Q: What does DFT-PBEsol give for InGa3AlSb5 (Cm) (+1.5% uniaxial strain along [1-100])?
A: The energy relative to the unstrained cell is 1.407 meV/atom and the uniaxial stress, positive in tension is 1.035 GPa.

Task: estimate the DFT-PBEsol result for tetragonal TiGeSe (#129) (uniaxially strained by -0.5% along [100]).
Answer: energy relative to the unstrained cell 0.341 meV/atom and uniaxial stress, positive in tension -0.963 GPa

Task: estimate the SevenNet-l3i5 (machine-learned potential) result for tetragonal LaFe4Al8 (#139) (biaxially strained by -2.25% in the (001) plane).
Answer: energy relative to the unstrained cell 10.76 meV/atom and mean in-plane stress, positive in tension -5.013 GPa

Task: estimate the DFT-r2SCAN result for Cu4In4Se7S (Imm2) (-1.2% uniaxial strain along [010]).
Answer: energy relative to the unstrained cell 0.844 meV/atom and uniaxial stress, positive in tension -0.869 GPa

Task: estimate the DFT-PBEsol result for RbCdSbCl6 (P312) (+1.2% biaxial strain in the (0001) plane).
Answer: energy relative to the unstrained cell 0.775 meV/atom and mean in-plane stress, positive in tension 0.345 GPa

Q: What does GFN1-xTB (tight binding) give for SnGe4Si7 (P3m1) (+1.5% biaxial strain in the (0001) plane)?
A: The energy relative to the unstrained cell is 4.885 meV/atom and the mean in-plane stress, positive in tension is 2.193 GPa.

Q: What does CHGNet 0.3.0 (machine-learned potential) give for cubic Mo4MnGaSe8 (#216) (-3% biaxial strain parallel to (111), zero out-of-plane strain)?
A: The energy relative to the unstrained cell is 35.08 meV/atom and the mean in-plane stress, positive in tension is -9.290 GPa.

Q: What does PET-OMat-S+D3(BJ) (machine-learned potential) give for rhombohedral In3GaTe2Se2 (#160) (biaxially strained by -1.2% in the (0001) plane)?
A: The energy relative to the unstrained cell is 2.057 meV/atom and the mean in-plane stress, positive in tension is -0.899 GPa.